Calculated properties

Task: estimate the r2SCAN+rVV10 result for a freestanding (011)-oriented ZrO2 thin film 8 cation layers thick, cut from the ferroelectric orthorhombic Pca2_1 phase (polar axis c, with 2 H2O taken up on each face per 38 Å² cell) (remark: not checked against measurements; it may have no barrier to the lower form; only metastable).
Answer: average bond length of 3-fold coordinated O at the positive polar surface 2.12 Å, average Bader charge of O_3c on the P+ surface -1.31 e, ⟨d(M–OH)⟩ for OH bound to 1 cation on the P+ face 2.09 Å, avg. Bader partial charge of OH (bound to 1 cation, positive polar surface) -0.71 e, average bond length of OH coordinated to 2 cations on the positively polarized surface 2.22 Å and mean Bader charge on OH bonded to 2 cations at the positive polar face -0.72 e

Task: estimate the r2SCAN+rVV10 result for a free-standing Hf0.5Zr0.5O2 slab (parent phase: monoclinic P21/c, orientation: (111), cation layers: 5) (Hf and Zr in alternate planes, with 5 H2O taken up on each face per 49 Å² cell) (remark: not checked against measurements; some molecules are loosely bound and turn easily; sensitive to the arrangement of H).
Answer: average M–O_3c bond length at the higher-vacuum-level surface 2.11 Å, mean net atomic charge from Bader analysis for oxygen bonded to 3 cations at the surface with the higher vacuum energy level -1.31 e, average M–O_4c bond length at the higher-vacuum-level surface 2.18 Å, mean net atomic charge from Bader analysis for oxygen bonded to 4 cations at the surface with the higher vacuum energy level -1.35 e, average bond length of 1-fold cation-coordinated OH at the termination with the higher vacuum level 2.14 Å and atoms-in-molecules (AIM) charge averaged over OH species bonded to 1 cation on the face with the higher-lying vacuum level -0.69 e

Q: What does r2SCAN+rVV10 give for a freestanding (001)-oriented HfO2 thin film 4 cation layers thick, cut from the ferroelectric orthorhombic Pca2_1 phase (polar axis c, with 2 H2O taken up on each face per 26 Å² cell) (remark: not checked against measurements; it may have no barrier to the lower form; only metastable)?
A: The average M–O_3c bond length on the negative polar face is 2.07 Å, the average partial charge (Bader) of O with cation coordination number 3 at the negative polar surface is -1.30 e, the average cation–OH bond length for 2-fold coordinated OH on the negative polar surface is 2.19 Å and the mean Bader charge of μ_2-OH on the face at the negative end of the polarization is -0.69 e.